DFT results

r²SCAN gives CdHg4S3Te2 (Cm) a cell volume per atom of 29.4 Å^3/atom.
r²SCAN predicts that triclinic In2AlGaSe6 (#1) (under 6 GPa) has a cell volume per atom of 24.0 Å^3/atom.
LDA predicts that rhombohedral MgHg2ZnTe4 (#160) has a cell volume per atom of 31.7 Å^3/atom.
SCAN+rVV10 predicts that trigonal TiSnS3Te (#156) has a cell volume per atom of 23.2 Å^3/atom.